crystal	system	theory	remark	core-level Zr 3d5/2 binding energy (from the vacuum level of the adsorbate-free surface, calibrated to one measured line) [eV]
hydroxylated monoclinic ZrO2(-111), with 4.5 bridging OH per nm²	surface Zr atom (bonded to 6 O, and to N of the adsorbate; 1.6 Å below the adsorbate-free surface's top heavy atom) beside intact adsorbed 1,2,4-triazole, coverage 0.75 per nm²	PBEsol ΔSCF on r2SCAN+rVV10 geometries	its lab check passed, but had no case like this; its calibration, in a metal, may not carry over; less sure for a transition metal in a compound	185.58